{"formula": "LiZrIrSn", "sg": "F-43m", "case": "temperature: 300, doping: 20", "xc": "scattering in proportion to the density of states in r2SCAN with spin-orbit coupling", "thermopower at 300 K for electron doping of 10²⁰ cm⁻³ in the DOS scattering model [uV/K]": -232, "Seebeck coefficient at 300 K and a hole concentration of 10²⁰ cm⁻³ (scattering rate proportional to the DOS) [uV/K]": 169}
{"formula": "LiCaBi", "sg": "P-62m", "case": "temperature: 300, doping: 20", "xc": "scattering in proportion to the density of states in r2SCAN with spin-orbit coupling", "thermopower at 300 K for electron doping of 10²⁰ cm⁻³ in the DOS scattering model [uV/K]": -22, "Seebeck coefficient at 300 K and a hole concentration of 10²⁰ cm⁻³ (scattering rate proportional to the DOS) [uV/K]": 37}
{"formula": "Cs2CuSb", "sg": "Cmcm, orthorhombic", "case": "temperature: 300, doping: 20", "xc": "scattering in proportion to the density of states in r2SCAN with spin-orbit coupling", "thermopower at 300 K for electron doping of 10²⁰ cm⁻³ in the DOS scattering model [uV/K]": -127, "Seebeck coefficient at 300 K and a hole concentration of 10²⁰ cm⁻³ (scattering rate proportional to the DOS) [uV/K]": 159}
{"formula": "AgPaSe3", "sg": "Cmcm, orthorhombic", "case": "temperature: 300, doping: 20", "xc": "scattering in proportion to the density of states in r2SCAN with spin-orbit coupling", "thermopower at 300 K for electron doping of 10²⁰ cm⁻³ in the DOS scattering model [uV/K]": 116, "Seebeck coefficient at 300 K and a hole concentration of 10²⁰ cm⁻³ (scattering rate proportional to the DOS) [uV/K]": 44}